1. tetragonal Ti2W2N3 (space group I4/mmm): PBEsol D(E) averaged from about 0.4 eV below to about 0.4 eV above E_F 0.359 states/eV per atom
2. Ti7Co3 (space group P63mc), neutral Ti interstitial, 40-atom cell: PBEsol D(E) averaged from about 0.4 eV below to about 0.4 eV above E_F 1.186 states/eV per atom